Co2NiSi6 (space group P-3m1), Ge substituting for Si (next to 4 Co), 1 in 24 by r2SCAN+rVV10 (remark: doubtful: it includes the strain energy of another functional's geometry) -> substitution energy 0.8 eV
ZrTiS4 (space group Pmmn), Fe substituting for Ti, 1 in 4 by DFT-PBE -> net μ_spin per cell 4 μB, highest spin moment of any atom 2.799 μB